Computed values

| formula | symmetry | method | remark | energy of mixing ΔE_mix (reference states: Mg2ZnCdSSe3 and Mg2ZnCdTeSe3, both in space group Cm) [meV atom⁻¹] |
|---|---|---|---|---|
| ordered Mg0.5Zn0.25Cd0.25Te0.125S0.125Se0.75 | Cm, no. 8 | PBEsol0 | doubtful: it includes the strain energy of another functional's geometry | 2.138 |